First-principles data

When the (001) surface of Ti2Mo (I4/mmm) (18.9 Å film) is calculated with PET-OMAD-S (machine-learned potential), the surface energy is 1.41 J/m². When the Ga2In3P5(100) surface (I-4m2, No. 119) (4.0 Å thick) is calculated with HSE06, the surface energy is 0.56 J/m². We ran r²SCAN on the (11-20) surface of NaCu4S4 (P-3m1) (3.8 Å film) and found that its surface energy is 0.44 J/m². When the (100) surface of CoNiInSb (P21) (9.7 Å film) is calculated with HSE12s (remark: doubtful: it includes the strain energy of another functional's geometry), the surface energy is 0.67 J/m². When the (11-20) surface of SrMnF6 (R-3m) (10.7 Å film) is calculated with PET-OMat-S (machine-learned potential), the surface energy is 0.16 J/m². When the CrB-type NbB(100) surface (8.2 Å thick) is calculated with r²SCAN, the surface energy is 4.03 J/m². We ran HSE06 on the Al3MnY3Si2(10-10) surface (P-62m, No. 189) (11.8 Å thick) (remark: not the ground state; doubtful: it includes the strain energy of another functional's geometry) and found that its surface energy is 1.36 J/m². When the Cd2PbSTe2(11-20) surface (P3m1, No. 156) (9.3 Å thick) is calculated with PBEsol, the surface energy is 0.22 J/m². We ran PET-OMAD-S (machine-learned potential) on the Sn3Au3K(100) surface (Pmmn, No. 59) (11.6 Å thick) and found that its surface energy is 0.54 J/m². When the (001) surface of KMnO4 (Pnma) (11.1 Å film) is calculated with PET-MAD-S 1.6 (machine-learned potential), the surface energy is 0.18 J/m². We ran r²SCAN on the Zn2V3N(001) surface (P4_132, No. 213) (9.7 Å thick) and found that its surface energy is 2.88 J/m². We ran HISS on the (010) surface of Cs2LiSb (Cmcm) (21.8 Å film) (remark: doubtful: it includes the strain energy of another functional's geometry) and found that its surface energy is 0.41 J/m². We ran PET-MAD-S 1.6 (machine-learned potential) on the (010) surface of Y4SnTe4 (C2/m) (8.6 Å film) and found that its surface energy is 0.79 J/m². We ran r²SCAN+rVV10 on the Ni3PtSi4(010) surface (P2_1/m, No. 11) (8.5 Å thick) (remark: doubtful: it includes the strain energy of another functional's geometry) and found that its surface energy is 2.10 J/m². When the Zn3Cd2S2Te3(11-20) surface (R3m, No. 160) (8.4 Å thick) is calculated with PBEsol, the surface energy is 0.24 J/m². When the Pd5V4(001) surface (I4/mmm, No. 139) (3.7 Å thick) is calculated with HSE06 (remark: doubtful: it includes the strain energy of another functional's geometry), the surface energy is 1.70 J/m².